Computed values

- Zr2CN (P4/mmm), -2.4% biaxial strain in the (001) plane: PBE strain perpendicular to the (001) plane 1.069 %
- Pb2AlTaO6 (P4/mmm), (001) biaxial strain, ε = +1%: PBE strain perpendicular to the (001) plane -0.806 %
- K2NiF4-type strontium orthostannate (I4/mmm), (001) biaxial strain, ε = +1.5%: PBE strain perpendicular to the (001) plane -0.933 %
- Na2Li3F5 (I4/mmm), (001) biaxial strain, ε = +1.5%: PBEsol strain perpendicular to the (001) plane -0.780 %
- Cu2GaAlO4 (C2/m), (001) biaxial strain, ε = -1.5%: PBE (remark: doubtful) strain perpendicular to the (001) plane 1.167 %
- AgCu2Ga (P4/mmm), (001) biaxial strain, ε = +1%: r2SCAN strain perpendicular to the (001) plane -1.585 %
- CuAu-I ordered GaInAs2 (P-4m2), +0.5% biaxial strain in the (001) plane: PBEsol strain perpendicular to the (001) plane -0.514 %
- anatase (titanium dioxide), (001) biaxial strain, ε = +2%: PBEsol strain perpendicular to the (001) plane -2.767 %
- defect chalcopyrite zinc indium selenide, (001) biaxial strain, ε = +2.25%: r2SCAN strain perpendicular to the (001) plane -2.359 %
- MgTi11Si8 (P4/m), (001) biaxial strain, ε = -1.6%: PBE strain perpendicular to the (001) plane 1.730 %
- hafnium oxide (P42/nmc), (001) biaxial strain, ε = +1.5%: PBEsol strain perpendicular to the (001) plane -0.568 %
- Ti3Cu2Al2 (I4mm), (001) biaxial strain, ε = -1.5%: r2SCAN strain perpendicular to the (001) plane 1.745 %
- RhNiAl2 (P4/mmm), (001) biaxial strain, ε = -1.2%: PBEsol strain perpendicular to the (001) plane 1.671 %
- RuO2 (P42/mnm), -1.2% biaxial strain in the (001) plane: PBEsol strain perpendicular to the (001) plane 0.887 %
- Nb2W2Mo (I4/mmm), (001) biaxial strain, ε = +4.5%: LDA strain perpendicular to the (001) plane -3.108 %
- Ti2PdZn (P4/mmm), -2% biaxial strain in the (001) plane: PBEsol strain perpendicular to the (001) plane 3.266 %
- Ba2Zr2N3F3 (P4mm), (001) biaxial strain, ε = -1.5%: PBE strain perpendicular to the (001) plane 1.682 %
- chalcopyrite cadmium silicon arsenide, (001) biaxial strain, ε = +1.5%: PBE strain perpendicular to the (001) plane -1.865 %
- Fe2CoNi (P4/mmm), (001) biaxial strain, ε = -2%: PBEsol strain perpendicular to the (001) plane 3.782 %
- Fe3SSe2 (P4/nmm), (001) biaxial strain, ε = +1.6%: rev-vdW-DF2 strain perpendicular to the (001) plane -1.770 %
- Fe2ZrSi2 (I4/mmm), (001) biaxial strain, ε = +2.4%: PBEsol strain perpendicular to the (001) plane -2.440 %
- Cu2InGaS4 (I-4), (001) biaxial strain, ε = -0.5%: PBE strain perpendicular to the (001) plane 0.595 %
- ThCr2Si2-type BaRu2As2 (I4/mmm), -0.75% biaxial strain in the (001) plane: PBE strain perpendicular to the (001) plane 0.976 %
- Sc3InN4 (I4/mmm), -1% biaxial strain in the (001) plane: PBEsol strain perpendicular to the (001) plane 0.701 %
- PdAuAg6 (P4/mmm), (001) biaxial strain, ε = -2.4%: r2SCAN strain perpendicular to the (001) plane 3.403 %
- Fe3CoNi2 (P4/mmm), (001) biaxial strain, ε = +1%: PBE strain perpendicular to the (001) plane -1.222 %
- Na3NbO8 (I-42m), (001) biaxial strain, ε = +1%: PBE strain perpendicular to the (001) plane -1.055 %
- BaPbNb2O6 (P4mm), (001) biaxial strain, ε = -1%: PBEsol strain perpendicular to the (001) plane 0.571 %
- In2WO6 (P42/mnm), (001) biaxial strain, ε = +1%: PBE strain perpendicular to the (001) plane -0.650 %
- In2AlNSb2 (I-4m2), -1% biaxial strain in the (001) plane: PBEsol strain perpendicular to the (001) plane 1.674 %
- Sr2AlTaO6 (P4/mmm), +2% biaxial strain in the (001) plane: PBEsol strain perpendicular to the (001) plane -1.247 %
- Y3Si6N11 (P4bm), (001) biaxial strain, ε = +1.5%: r2SCAN strain perpendicular to the (001) plane -0.525 %